Cu8GaGe2 [No. 71], on the lattice of Ni8GaGe2 | DFT (PBEsol) | density of states within about 0.4 eV of the Fermi level 0.258 states/eV per atom
PuAl3 [No. 221] | HSE06 hybrid DFT | density of states within about 0.4 eV of the Fermi level 0.543 states/eV per atom | largest spin moment on one atom 5.119 μB